Calculated properties

1. CsPmMo2O8 (P-3m1): r2SCAN in-plane (ab) electron effective mass 1.1 m0, electron mass parallel to the c-axis 5.1 m0
2. SrYAgCl6 (P-31c): r2SCAN+rVV10 in-plane (ab) electron effective mass 2.5 m0, electron mass parallel to the c-axis 6.4 m0
3. MgCoF5 (P2_1/c): r2SCAN+U conduction-band effective mass along b 34 m0
4. CeBrCl2 (P2_1/m): r2SCAN+U conduction-band effective mass along b 29 m0
5. C10H10Li2O8S2 (P21/c): r2SCAN+rVV10 conduction-band effective mass along b 2.4 m0, electron mass parallel to the c-axis 7.1 m0
6. PdSBr2 (P-1): r2SCAN+rVV10 electron effective mass at 20° from [110] 0.50 m0, electron effective mass at 9° from [101] 1.4 m0, electron effective mass m_e* at 24° from a 4.6 m0
7. Sr3FeRhO6 (R-3c): r2SCAN+U in-plane (ab) electron effective mass 22 m0, electron mass parallel to the c-axis 19 m0
8. NbOICl2 (C2): r2SCAN+rVV10 electron mass 7° off the c-axis 3.9 m0, conduction-band effective mass along b 6.4 m0, electron effective mass m* along a direction tilted 7° from the reciprocal axis a* 13 m0
9. Sr2TmRuO6 (P2_1/c): r2SCAN conduction-band effective mass along b 0.60 m0, a-axis electron effective mass 0.71 m0
10. Rb2ScIO6 (R-3m): r2SCAN in-plane (ab) electron effective mass 6.2 m0, electron mass parallel to the c-axis 1.1 m0
11. Ba4SbAsO (Cmcm): r2SCAN+rVV10 a-axis electron effective mass 0.20 m0, electron mass parallel to the c-axis 0.21 m0, conduction-band effective mass along b 0.86 m0
12. Ca3Al2O6 (I4/mmm): r2SCAN in-plane (ab) electron effective mass 0.62 m0, electron mass parallel to the c-axis 1.4 m0
13. TlICl (I4/mmm): r2SCAN+rVV10 in-plane (ab) electron effective mass 2.7 m0, electron mass parallel to the c-axis 0.28 m0
14. Pb4(CO3)Cl6·H2O (P2_1/m): r2SCAN+rVV10 electron effective mass m* along a direction tilted 5° from the reciprocal axis a* 0.45 m0, conduction-band effective mass along b 0.63 m0, electron mass 5° off the c-axis 0.69 m0
15. Rb2UPu2Se6 (C2/m): r2SCAN+rVV10 conduction-band effective mass along b 4.0 m0, a-axis electron effective mass 7.3 m0
16. Cd6FeO8 (I4/mmm): r2SCAN+U in-plane (ab) electron effective mass 1.3 m0, electron mass parallel to the c-axis 2.2 m0
17. CaLa2FeO6 (C2/m): r2SCAN+U electron mass parallel to the c-axis 1.7 m0, conduction-band effective mass along b 2.0 m0
18. DySnF7 (P2_1): r2SCAN electron effective mass at 5° from [10−1] 0.74 m0, conduction-band effective mass along b 0.76 m0, electron effective mass at 13° from [101] 0.88 m0
19. LiGd3SiS7 (P6_3): r2SCAN in-plane (ab) electron effective mass 1.6 m0, electron mass parallel to the c-axis 1.1 m0
20. CrSnIrO6 (P4_2nm): r2SCAN+U in-plane (ab) electron effective mass 1.1 m0, electron mass parallel to the c-axis 4.6 m0
21. Lu2CAt2 (P-3m1): r2SCAN+rVV10 in-plane (ab) electron effective mass 0.32 m0, electron mass parallel to the c-axis 5.2 m0
22. CePaN2Te (I4mm): r2SCAN in-plane (ab) electron effective mass 0.67 m0, electron mass parallel to the c-axis 2.0 m0
23. C22H14O (P-1): r2SCAN+rVV10 electron effective mass m_e* at 23° from a 2.5 m0, electron mass 5° off the c-axis 6.9 m0
24. Ba7Zr(BO3)6 (R-3): r2SCAN in-plane (ab) electron effective mass 4.7 m0, electron mass parallel to the c-axis 4.1 m0